compound	space group	system	method	result
TiTa3	P4/nmm	lattice parameters set to TiV3 values	PBEsol+DMFT	largest lasting moment of a d shell in the paramagnet 0.174 μB; largest instantaneous moment of a d shell 1.649 μB; mass enhancement of the quasiparticles 1.060
NbNiGe	I4/mmm	-	PBEsol+DMFT	largest lasting moment of a d shell in the paramagnet 0.117 μB; largest instantaneous moment of a d shell 1.736 μB; mass enhancement of the quasiparticles 1.339
TiCoIrAl	Pmmm	-	PBEsol+DMFT	largest lasting moment of a d shell in the paramagnet 0.550 μB; largest instantaneous moment of a d shell 1.563 μB; mass enhancement of the quasiparticles 1.806
MnGaSi	I4/mmm	-	PBEsol+DMFT	largest lasting moment of a d shell in the paramagnet 0.297 μB; largest instantaneous moment of a d shell 1.816 μB; mass enhancement of the quasiparticles 1.305
MnFe3	P6_3/mmc	-	PBEsol+DMFT	largest lasting moment of a d shell in the paramagnet 3.272 μB; largest instantaneous moment of a d shell 3.519 μB
RuCuAl	I4mm	-	PBEsol+DMFT	largest lasting moment of a d shell in the paramagnet 0.216 μB; largest instantaneous moment of a d shell 1.436 μB; mass enhancement of the quasiparticles 1.224
HfZrMn4	F-43m	+1% strain applied along the [110] axis	PBEsol+DMFT	largest lasting moment of a d shell in the paramagnet 0.851 μB; largest instantaneous moment of a d shell 2.190 μB; mass enhancement of the quasiparticles 1.846
marcasite-type ruthenium dinitride	-	under an applied pressure of 9 GPa	PBEsol+DMFT	largest lasting moment of a d shell in the paramagnet 0.109 μB; largest instantaneous moment of a d shell 1.462 μB; mass enhancement of the quasiparticles 1.165
Sr2Ru2NiIrAs4	C222	-	PBEsol+DMFT	largest lasting moment of a d shell in the paramagnet 0.117 μB; largest instantaneous moment of a d shell 1.470 μB; mass enhancement of the quasiparticles 1.141
RbPdO6Br	P312	-	PBEsol+DMFT	largest lasting moment of a d shell in the paramagnet 0.000 μB; largest instantaneous moment of a d shell 1.123 μB
W4Mo	P-1	-	PBEsol+DMFT	largest lasting moment of a d shell in the paramagnet 0.000 μB; largest instantaneous moment of a d shell 1.714 μB; mass enhancement of the quasiparticles 1.020
BaPdO3	Pm-3m	-	PBEsol+DMFT	largest lasting moment of a d shell in the paramagnet 0.040 μB; largest instantaneous moment of a d shell 1.122 μB; mass enhancement of the quasiparticles 1.084